Calculated properties

crystal, case, functional, remark, result
parallel bilayer of MgCl2 on ZrS2 with its upper layer shifted 5/12 of the cell's long diagonal from AbC CaB stacking, "sites lettered from the bottom, anions upper-case, strained to a shared lattice, AbC AbC at 1/3", r²SCAN+rVV10, not checked against measurements, stacking energy relative to AbC AbC 7.56 meV per unit cell; interlayer distance between facing atomic planes 3.149 Å; electrostatic potential step Δφ across the slab (vacuum above minus below) 91.1 mV
bilayer of BiTeBr (Br-Bi-Te from the bottom) on BiTeBr (Te-Bi-Br from the bottom) in AbC BcA stacking, "site order: bottom to top, uppercase = anion", DFT (LDA), not checked against measurements, stacking energy relative to AbC AbC 2.85 meV per unit cell; interlayer distance between facing atomic planes 2.789 Å; rigid-layer shear mode frequency 12.6 cm-1; wavenumber of the rigid-layer breathing mode 23.6 cm-1
"PtSSe monolayer (Se-Pt-S from the bottom) on PtS₂, the upper layer displaced by 7/12 of the long diagonal of the cell relative to AbC CaB stacking", "sites lettered from the bottom, anions upper-case, strained to a shared lattice, AbC AbC at 1/3", r²SCAN+rVV10, not checked against measurements, stacking energy relative to AbC AbC 17.65 meV per unit cell; interlayer distance between facing atomic planes 3.173 Å; electrostatic potential step Δφ across the slab (vacuum above minus below) -596.0 mV
parallel bilayer of CdI2-type PbBr2 in AbC CaB stacking, "site order: bottom to top, uppercase = anion", r²SCAN+rVV10, not checked against measurements, stacking energy relative to AbC AbC 74.34 meV per unit cell; interlayer distance between facing atomic planes 3.854 Å
bilayer of BiTeCl (Te-Bi-Cl from the bottom) with its upper layer shifted 7/12 of the cell's long diagonal from AbC CaB stacking, "site labels read bottom to top with capitals for anions, AbC AbC stacking at 1/3", r²SCAN+rVV10, not checked against measurements, stacking energy relative to AbC AbC 12.25 meV per unit cell; interlayer distance between facing atomic planes 3.168 Å; electrostatic potential step Δφ across the slab (vacuum above minus below) -1895.0 mV
parallel bilayer of CdBr2 in AbC CaB stacking, "site order: bottom to top, uppercase = anion", optB86b-vdW, not checked against measurements; sensitive to the choice of valence shells, stacking energy relative to AbC AbC 66.96 meV per unit cell; interlayer distance between facing atomic planes 3.801 Å
parallel bilayer of MgCl2 midway between AbC AbC and AbC BcA stacking, "site order: bottom to top, uppercase = anion", rev-vdW-DF2, not checked against measurements, stacking energy relative to AbC AbC 9.77 meV per unit cell; interlayer distance between facing atomic planes 3.192 Å
parallel bilayer of CdI2-type CaCl2 midway between AbC AbC and AbC BcA stacking, "site order: bottom to top, uppercase = anion", r²SCAN+rVV10, not checked against measurements, stacking energy relative to AbC AbC 9.80 meV per unit cell; interlayer distance between facing atomic planes 3.093 Å